Simulation summary

Task: estimate the HSE06 hybrid DFT result for MgCoB(101) (space group P4/nmm, No. 129) (film 11.9 angstroms in thickness).
Answer: calculated energy gap 0.00 eV

Task: estimate the HISS result for a thin film exposing the (001) face of Au6Ag5In (t_film ≈ 12 Å, surface ∥ parent {110}_tet).
Answer: calculated energy gap 0.00 eV

Task: estimate the HSE06 hybrid DFT result for KHSe3 (space group P-1, No. 2).
Answer: calculated energy gap 1.55 eV

Task: estimate the HSE06 hybrid DFT result for Nb2VAu(110) (space group P4/mmm, No. 123) (film 4.6 angstroms in thickness).
Answer: calculated energy gap 0.00 eV

Task: estimate the DFT (PBEsol) result for SmPdZn (space group P-62m, No. 189).
Answer: calculated energy gap 0.00 eV

Task: estimate the HSE06 hybrid DFT result for W4Ni3(010) (space group Cm, No. 8) (film 6.6 angstroms in thickness).
Answer: calculated energy gap 0.00 eV

Q: What does vdW-DF-cx give for Hf2Ti2NiPd (space group Pmn2_1, No. 31)?
A: The calculated energy gap is 0.00 eV.

Q: What does HSEsol give for Ti6NiAg3Al2 (space group I4mm)?
A: The calculated energy gap is 0.00 eV.

Task: estimate the HSE06 hybrid DFT result for a (100) film of Th2NSbO (about 10 Å thick, with Zr for the outermost Th).
Answer: calculated energy gap 0.00 eV

Task: estimate the vdW-DF-C09 result for MoO3-II (space group P21/m).
Answer: calculated energy gap 1.84 eV
In the lab, MoO3 (Pnma) shows an optical gap of 3.05 eV (direct edge, optical spectra).

Task: estimate the HSE06 hybrid DFT result for Mg4Ag6InHg (space group P2/m, No. 10).
Answer: calculated energy gap 0.00 eV

Q: What does DFT (PBEsol) give for BaAuSn(100) (space group Imm2, No. 44) (film 4.9 angstroms in thickness) (remark: doubtful: the gap is so narrow that the bands may be crossed or inverted)?
A: The calculated energy gap is 0.02 eV.